First-principles data

At the PBEsol level, the In_Al defect in triclinic GaAlO3 [P-1] (1 of 6 replaced) (remark: doubtful) shows a substitution energy of 4.11 eV.

At the PBE level, the Ta_Mo defect in double perovskite Ba2FeMoO6 [Fm-3m] (1 of 4 replaced) shows a substitution energy of -2.96 eV.

According to PBEsol, Zn substituting for Ga (site 2 of 3) in Ga3Al4As7 [Cm] (1 in 9) (remark: doubtful: it includes the strain energy of another functional's geometry) has a substitution energy of 0.77 eV.

At the PET-OMat-S (machine-learned potential) level, the Fe_Mo defect in 2H-MoS2 (1 of 8 replaced) (remark: doubtful: it includes the strain energy of another functional's geometry) shows a substitution energy of 2.41 eV.